First-principles data

ordered AgTa₀.₅Nb₀.₅O₃ (R3), -2% biaxial strain parallel to (0001) / MACE-MPA-0 (machine-learned potential) / elastic strain energy: 7.819 meV per atom / half-trace of the in-plane stress tensor (compression negative): -5.145 GPa
FNaNb₄O₅ (P4/mmm), +2% biaxial strain parallel to (001), zero out-of-plane strain / optB88-vdW / calculated band-gap energy: 0.00 eV